Simulation summary

| compound | system | functional | remark | ¹⁷⁷Hf isotropic hyperfine parameter a_iso [MHz] | ¹⁷⁷Hf anisotropic hyperfine parameter b (A∥ = a + 2b) [MHz] |
|---|---|---|---|---|---|
| monoclinic HfO₂ | As atom occupying a Hf lattice site, charge -2, spin 1/2, about C1 symmetry, nucleus: Hf with 7 O at 1.96 to 2.27 Å, 3.29 Å from the atom with the most spin | PBEsol on HSE06 geometries | this charge is never the stable one; the isotropic part lacks core polarization | 6.38 | 0.91 |